DFT results

Compound & Space group & Theory & mh* (harmonic average over directions) [mₑ] \\
\hline
GaAlInP3 & P3m1 & WC & 0.247 \\